| Crystal | Space group | Method | Remark | Excess enthalpy over a mechanical mixture of C2/m MnNiS4 and C2/m MnNiSe4 [meV atom⁻¹] |
|---|---|---|---|---|
| monoclinic NiMnSeS3 | Cm | GAM | doubtful: it includes the strain energy of another functional's geometry | 3.271 |